{"compound": "ICl3", "space_group": "P-1, no. 2", "method": "r²SCAN+D3(BJ)", "remark": "doubtful", "electron effective mass [m_e]": 0.61}
{"compound": "FeRuSr2O6", "space_group": "C2/m, no. 12", "system": "+1% [100] uniaxial strain", "method": "HSE", "computed band gap [eV]": 1.49}
{"compound": "Sr2SnTe3", "space_group": "P-3m1", "system": "on the lattice of Ca2SnTe3", "method": "MACE-MPA-0 (machine-learned potential)", "elastic constant C44 [GPa]": 41.83, "Poisson's ratio (Hill average)": 0.288, "longitudinal speed of sound in a polycrystal [km/s]": 3.786, "transverse speed of sound in a polycrystal [km/s]": 2.064, "elastic Debye temperature [K]": 213.4}
{"compound": "Cs2TiBr4I2", "space_group": "Immm", "method": "LDA", "remark": "doubtful", "electron effective mass [m_e]": 1.18}
{"compound": "HfGeO4", "space_group": "Cm, no. 8", "method": "DD-r²SCANH", "computed smallest direct gap [eV]": 6.090}
{"compound": "HfMnSb2", "space_group": "P-3m1, no. 164", "method": "AM05", "density of states within about 0.2 eV of the Fermi level [states/eV per atom]": 0.535, "mean Fermi velocity [10⁵ m/s]": 5.029, "spin polarisation near the Fermi level [%]": -4.17, "largest spin moment on one atom [μB]": 3.617}
{"compound": "Cd5S2Se2Te", "space_group": "C2/m, no. 12", "method": "PET-OMAD-S (machine-learned potential)", "shear modulus (Hill average) [GPa]": 29.05, "Young's modulus (Hill average) [GPa]": 75.37, "Poisson's ratio (Hill average)": 0.297, "longitudinal speed of sound in a polycrystal [km/s]": 3.851, "transverse speed of sound in a polycrystal [km/s]": 2.069, "elastic Debye temperature [K]": 244.3}
{"compound": "NbBiCa2O6", "space_group": "C2/m, no. 12", "method": "SCAN", "hole mass (harmonic mean over directions) [m_e]": 0.514}
{"compound": "Ni5PdCo3Fe3", "space_group": "Pmm2, no. 25", "system": "under 12 GPa", "method": "PET-OMat-S (machine-learned potential)", "volume [Å³/atom]": 10.5}
{"compound": "InFe3", "space_group": "P63/mmc, no. 194", "method": "GGA-PBEsol", "density of states within about 0.2 eV of the Fermi level [states/eV per atom]": 0.605, "spin polarisation near the Fermi level [%]": -38.22, "largest spin moment on one atom [μB]": 2.248}
{"compound": "IrMo", "space_group": "Pmma, no. 51", "system": "at the lattice parameters of NbIr", "method": "LDA", "density of states within about 0.4 eV of the Fermi level [states/eV per atom]": 0.743}
{"compound": "Pd3Ge", "space_group": "Pmmn, no. 59", "method": "vdW-DF", "remark": "doubtful: it includes the strain energy of another functional's geometry", "formation energy [eV/atom]": -0.19}
{"compound": "Ga3Zn3Hf", "space_group": "R-3m, no. 166", "method": "HSE", "bulk modulus [GPa]": 81}
{"compound": "XeF4", "space_group": "I4/m, no. 87", "system": "under 4 GPa", "method": "r²SCAN+D3(BJ)", "volume [Å³/atom]": 13.5}
{"compound": "Sn2MgSrSe4", "space_group": "Cmmm, no. 65", "system": "+3% equibiaxial strain in (100)", "method": "GGA-PBEsol", "remark": "doubtful", "refractive index at 589 nm": 3.557, "extinction coefficient at 589 nm": 3.058}
{"compound": "CoPt3Ni12", "space_group": "P4/mmm", "method": "EAM (force field)", "shear modulus (Hill average) [GPa]": 72.28, "Young's modulus (Hill average) [GPa]": 193.8, "elastic constant C11 [GPa]": 257.7, "elastic constant C12 [GPa]": 176.1, "elastic constant C13 [GPa]": 175.6, "elastic constant C33 [GPa]": 251.3}
{"compound": "RuCoCaGe2", "space_group": "F222, no. 22", "system": "F222 site ordering", "method": "rev-vdW-DF2", "remark": "doubtful: it includes the strain energy of another functional's geometry", "energy relative to the I-4m2 order [meV/atom]": -7.005}
{"compound": "ZnNaCs2F6", "space_group": "Fm-3m, no. 225", "method": "GGA-PBEsol", "shear modulus (Hill average) [GPa]": 18.87, "Young's modulus (Hill average) [GPa]": 48.91, "Poisson's ratio (Hill average)": 0.296, "longitudinal speed of sound in a polycrystal [km/s]": 3.703, "transverse speed of sound in a polycrystal [km/s]": 1.992, "elastic Debye temperature [K]": 260.9}
{"compound": "Bi2Si3O9", "space_group": "P63/m, no. 176", "system": "+0.75% equibiaxial strain in (10-10)", "method": "SevenNet-l3i5 (machine-learned potential)", "energy relative to the unstrained cell [meV/atom]": 0.530, "mean in-plane stress, positive in tension [GPa]": 0.769}
{"compound": "Zn2Ir4TiHf", "space_group": "I-4m2, no. 119", "method": "PET-OMat-S (machine-learned potential)", "volume [Å³/atom]": 15.1}
{"compound": "Nb3MoAl4", "space_group": "P-1", "method": "GGA-PBEsol", "formation energy [eV/atom]": -0.17}
{"compound": "HfBaN2O8", "space_group": "P-3, no. 147", "method": "DD-r²SCANH", "computed band gap [eV]": 7.32}
{"compound": "NbTi2Sb", "space_group": "Ama2, no. 40", "system": "-1.5% equibiaxial strain in (001)", "method": "HSE", "density of states within about 0.2 eV of the Fermi level [states/eV per atom]": 0.806}
{"compound": "TiHf4SSe9", "space_group": "P3m1, no. 156", "method": "rVV10", "lattice constant a [Å]": 3.746, "lattice constant c [Å]": 30.64, "density [g/cm³]": 6.709, "mean distance to the nearest neighbour [Å]": 2.665}